DFT results

DFT-LDA predicts that VPt$_{2}$Ga (P6$_{3}$/mmc) has an average volume per atom of 15.0 A^3/atom.
r2SCAN meta-GGA predicts that PtSiGe (P4/nmm) (1 + 1 superlattice) has an average volume per atom of 17.1 A^3/atom.
r2SCAN meta-GGA predicts that ZrPtCuIn (P4$_{2}$/mmc) has an average volume per atom of 17.4 A^3/atom.
DFT (PBEsol) gives Ru2BiSb (Pmc21) (1 + 1 superlattice) an average volume per atom of 19.1 A^3/atom.